Computed values

## gallium mononitride, B_Ga–V_Ga complex, charge -2, spin 1/2, about C1 symmetry, nucleus: Ga with 4 N at 1.93 to 1.99 Å, 4.36 Å from the atom with the most spin
HSE results
remark: the isotropic part lacks core polarization
isotropic ⁶⁹Ga hyperfine coupling a: 38.4 MHz
axial ⁶⁹Ga hyperfine coupling b (A∥ = a + 2b): 6.50 MHz